Simulation summary

| crystal | case | method | remark | result |
|---|---|---|---|---|
| gallium zinc oxide (amorphous, 1 Ga per 5 Zn) | Zn atom (neighbours O at 1.96, 1.97 and 2.15 Å; H at 1.65 Å; nearest metal Zn at 2.80 Å; 1.65 Å from the defect) at an O vacancy holding one H (charge -1; as H on metal; the missing O was bonded to 4 Zn; nearest metals Zn at 1.6 Å, Zn at 1.8 Å, Zn at 2.1 Å, Zn at 2.3 Å and Zn at 3.1 Å) | DFT (r2SCAN) | such values missed their lab check; a learned potential made the glass; it may ionize in a larger cell; metals trap two of the electrons, and in HSE06 such forms are almost never as stable as charge +1 | C_Q(⁶⁷Zn) 24.7 MHz; ηQ 0.75 |
| amorphous Ga-Zn oxide (Ga:Zn = 1:2) | Zn atom (bonded to 4 O at 1.91 to 2.06 Å) (the 2nd highest in coupling of 3 such), defect-free, quenched sample 4 | HSE06 on r²SCAN geometries | such values missed their lab check; a learned potential made the glass | C_Q(⁶⁷Zn) -14.3 MHz |
| indium zinc oxide (amorphous, 1 In per 5 Zn) | Zn atom (bonded to 4 O; 3.21 Å from the defect) at interstitial H (charge -1; as a hydroxyl; nearest metals Zn at 2.5 Å, Zn at 2.5 Å, Zn at 2.6 Å, Zn at 2.7 Å and In at 2.9 Å) | LAK on r²SCAN geometries | such values missed their lab check; a learned potential made the glass; it may ionize in a larger cell; metals trap two of the electrons, and in HSE06 such forms are almost never as stable as charge +1; includes a lasting rearrangement of the glass | C_Q(⁶⁷Zn) 7.9 MHz |
| amorphous Ga-Zn oxide (Ga:Zn = 1:1) | Zn atom (bonded to 4 O; 3.20 Å from the defect) at an O vacancy with one H 2.2 Å away (charge -1; as H on metal; the missing O was bonded to 2 Ga and 2 Zn; the metals nearest to the vacant site are Ga at 1.4 Å, Ga at 1.6 Å, Zn at 2.1 Å, Zn at 2.6 Å and Zn at 2.7 Å) | LAK on r²SCAN geometries | such values missed their lab check; a learned potential made the glass; metals trap two of the electrons | C_Q(⁶⁷Zn) -12.7 MHz |